substitutional Mn on the Ru site of the Σ9(221)[1-10] symmetric tilt grain boundary in CsCl-type RuAl, with 3.75 solute atoms per square nanometre by LDA + Landauer transport (remark: the same calculation in r2SCAN missed its lab check on pure metals' clean boundaries; what a magnetic solute adds depends strongly on the functional; may not be converged) => change in specific resistance relative to the clean grain boundary 0.383 fΩ m², specific resistance 1.20 fΩ m², average reflection probability R 62.3 %, ballistic Landauer conductance per unit area 0.5196 ×10¹⁵ S/m²
Mo at the coherent twin boundary of a Σ3 (111)[1-10] symmetric tilt bicrystal of fcc Rh, substitutional at Rh site, 5.33 solute atoms/nm² by LAK + Landauer transport (remark: the same calculation in r2SCAN missed its lab check on pure metals' clean boundaries; may not be converged) => change in specific resistance relative to the clean grain boundary 0.252 fΩ m², specific resistance 0.319 fΩ m², average reflection probability R 41.6 %, ballistic Landauer conductance per unit area 1.303 ×10¹⁵ S/m²
W at the Σ17 [001] (530) STGB in Mo (bcc), substitutional at Mo site, 1.15 solute atoms/nm² by LAK + Landauer transport (remark: the same calculation in r2SCAN missed its lab check on pure metals' clean boundaries; the solute hardly binds there; the solute's site lies off the boundary plane; may not be converged) => change in specific resistance relative to the clean grain boundary 0.009 fΩ m², specific resistance 0.946 fΩ m², average reflection probability R 52.2 %, ballistic Landauer conductance per unit area 0.5517 ×10¹⁵ S/m²
S at the symmetric tilt GB in hcp Ru with boundary plane (11-24) and tilt axis [1-100], interstitial site, solute coverage 3.1 atoms/nm² by r²SCAN + Landauer transport (remark: this method missed its lab check on pure metals' clean boundaries; may not be converged) => change in specific resistance relative to the clean grain boundary -0.116 fΩ m², specific resistance 0.626 fΩ m², average reflection probability R 52.4 %, ballistic Landauer conductance per unit area 0.8372 ×10¹⁵ S/m²
P at the fcc Cu Σ27 (115) symmetric tilt boundary about [1-10], substitutional at Cu site, 1.0 solute atoms/nm² by LAK + Landauer transport (remark: the same calculation in r2SCAN missed its lab check on pure metals' clean boundaries; may depend on the cell's size; may not be converged; the boundary changed form in its last relaxation) => change in specific resistance relative to the clean grain boundary 0.097 fΩ m², specific resistance 0.221 fΩ m², average reflection probability R 19.9 %, ballistic Landauer conductance per unit area 0.9015 ×10¹⁵ S/m²
substitutional Mo on Si sites at the (113) twin boundary in C54 TiSi₂, 2.79 nm⁻² solute, setting a < b < c by PBEsol + Landauer transport (remark: the same calculation in r2SCAN missed its lab check on pure metals' clean boundaries; may not be converged) => change in specific resistance relative to the clean grain boundary 0.15 fΩ m², specific resistance 1.80 fΩ m², average reflection probability R 52.0 %, ballistic Landauer conductance per unit area 0.2883 ×10¹⁵ S/m²
N at the Σ3 (111)[1-10] symmetric tilt grain boundary in bcc W, interstitial site, solute coverage 2.87 atoms/nm² by r²SCAN + Landauer transport (remark: this method missed its lab check on pure metals' clean boundaries; the functionals differ widely on the added resistance; may not be converged) => change in specific resistance relative to the clean grain boundary -0.19 fΩ m², specific resistance 1.28 fΩ m², average reflection probability R 51.9 %, ballistic Landauer conductance per unit area 0.4067 ×10¹⁵ S/m²
Cu substituting for Si at the Σ3 (112)[1-10] symmetric tilt grain boundary in fluorite CoSi2, 0.96 solute atoms per nm² by PBEsol + Landauer transport (remark: the same calculation in r2SCAN missed its lab check on pure metals' clean boundaries; may not be converged) => change in specific resistance relative to the clean grain boundary 0.050 fΩ m², specific resistance 1.65 fΩ m², average reflection probability R 57.4 %, ballistic Landauer conductance per unit area 0.3480 ×10¹⁵ S/m²